1. zinc blende Al0.75Sc0.25N with Mg on 4.17% of the cation sites and Si on 4.17% of the cation sites, stress-free, one quasi-random Al32Sc12Si2Mg2N48 cell: HSE06 on r2SCAN+rVV10 geometries (remark: this method missed its lab check) calculated energy band gap (counting any defect levels) 3.71 eV
2. H-saturated Si(100)-2×1 (two H per dimer, one on each Si), band of the C-C stretch of CH bonded to two C and Hf (mixed with the bend of CH bonded to two C and Hf; C-C stretch of CH3 bonded to C; the highest in wavenumber of 3 such; 2 modes per cell) at the reacting site after the step Si-H* + Hf(MeCp)2Me(OMe) → Si-Hf(MeCp)2(OMe)* + CH4, 1.2 nm² surface cell: PBEsol (remark: not checked against measurements; the product may have lower forms; rough, from few k-points) per-cell infrared absorption intensity summed over x and y in the surface plane 33 km/mol
3. loss of one F atom from adsorbed IrF2 to the Ir(100) surface, leaving IrF* and F*: RPBE//rev-vdW-DF2 activation energy (Ea) relative to the adsorbed reactant state 0.15 eV
4. second transition state in the aqueous cleavage of the Si-O bond of Si(OH)2-O in the ring Si(OH)2O(SiH2O)3 (a cluster model of SiO2) by HO2⁻ (keeping its O-O bond), 3 further explicit waters, etchant at 1 mol/L, associative path; at this point: Si-O breaks: ωB97M-V/SMD//B3LYP-D4 WBI of the Si–O bond to the leaving group 0.21, intrinsic atomic orbital partial charge on the central silicon atom 1.89 e, IAO charge on the leaving O -1.05 e
5. CoCp(CO)2 adsorbed on Si-terminated CoSi2(111) precovered with 3.4 (Cp) per nm², supercell area of 1.49 nm²: r2SCAN+rVV10//rev-vdW-DF2 (remark: the same calculation in rev-vdW-DF2 missed its lab check on clean surfaces; the search may have missed a lower arrangement of the layer; it binds differently on the clean surface) change in adsorption energy relative to the clean surface (positive = weaker binding) 0.86 eV
6. Σ3 (112)[1-10] symmetric tilt grain-boundary diffusion of the substitutional In–vacancy pair, vacancy on Ni sites, in CsCl-type NiAl: PBEsol (remark: not checked against measurements) ΔE_seg (reference: same defect in bulk NiAl, negative = segregation favored) -1.14 eV
7. amorphous In-Ga-Zn-O (In:Ga:Zn = 4:1:1), O atom (neighbours Ga at 1.89 Å (which has 5 O), In at 2.07 Å (5 O), In at 2.24 Å (5 O)), non-defective cell, melt-quench realization 5, spectrum broadened by 1 eV, photon energies calibrated using the experimental ZnO peak: LAK with a full core hole on r2SCAN geometries (remark: not checked against measurements; a learned potential made the glass) maximum cross-section σ_max of the 1st of 3 O K-edge absorption peaks 0.91 Mb, peak absorption cross section at the oxygen K edge (2nd peak out of 3) 0.67 Mb, σ_abs at the 3rd of 3 O K-edge peaks 0.44 Mb
8. amorphous In-Ga-Zn-O (In:Ga:Zn = 1:4:1), Ga atom (bonded to 4 O; 3.00 Å from the defect) at an O vacancy (charge 0; the missing O was bonded to 2 Ga and 1 Zn; nearest metals Ga at 1.5 Å, Ga at 1.6 Å, Zn at 2.7 Å, Ga at 3.0 Å and Ga at 3.5 Å): r2SCAN (remark: not checked against measurements; a learned potential made the glass; with the core hole its sign may differ) initial-state ΔBE(Ga 1s) vs. the Ga mean in the defect-free film -0.24 eV, initial-state gallium 1s core-electron binding energy minus that of the same atom without the defect -0.04 eV